Calculated properties

GGA-PBEsol predicts that Al$_6$As$_5$P [Pm] has a formation energy of -0.45 eV/atom.